{"formula": "FeTiSi", "sg": "P-62m, no. 189", "xc": "PBEsol+DMFT", "maximum long-time d-shell magnetic moment in the paramagnetic phase [μB]": 0.714, "maximum instantaneous local moment of a d shell [μB]": 1.812}
{"formula": "Ru3WSi2", "sg": "P4/mmm, no. 123", "xc": "PBEsol+DMFT", "maximum long-time d-shell magnetic moment in the paramagnetic phase [μB]": 0.061, "maximum instantaneous local moment of a d shell [μB]": 1.449, "mass enhancement factor": 1.064}
{"formula": "CrP", "sg": "I41md", "xc": "PBEsol+DMFT", "maximum long-time d-shell magnetic moment in the paramagnetic phase [μB]": 0.347, "maximum instantaneous local moment of a d shell [μB]": 1.885, "mass enhancement factor": 1.349}
{"formula": "CrIr3", "sg": "P63/mmc", "case": "(0001) surface, 8.5 Å film", "xc": "PBEsol+DMFT", "maximum long-time d-shell magnetic moment in the paramagnetic phase [μB]": 1.874, "maximum instantaneous local moment of a d shell [μB]": 2.801, "mass enhancement factor": 1.837}
{"formula": "WNb", "sg": "P4/nmm, no. 129", "xc": "PBEsol+DMFT", "maximum long-time d-shell magnetic moment in the paramagnetic phase [μB]": 0.066, "maximum instantaneous local moment of a d shell [μB]": 1.719, "mass enhancement factor": 1.050}
{"formula": "Pt2Co", "sg": "I4/mmm, no. 139", "xc": "PBEsol+DMFT", "maximum long-time d-shell magnetic moment in the paramagnetic phase [μB]": 1.433, "maximum instantaneous local moment of a d shell [μB]": 1.849, "mass enhancement factor": 2.711}
{"formula": "GaFe2Mn", "sg": "Immm, no. 71", "xc": "PBEsol+DMFT", "maximum long-time d-shell magnetic moment in the paramagnetic phase [μB]": 1.867, "maximum instantaneous local moment of a d shell [μB]": 2.616}
{"formula": "Mo2Ti2S7Te", "sg": "P3m1, no. 156", "case": "In_{Ti} center (3-fold site), 1-in-8 replacement", "xc": "PBEsol+DMFT", "maximum long-time d-shell magnetic moment in the paramagnetic phase [μB]": 0.243, "maximum instantaneous local moment of a d shell [μB]": 1.743}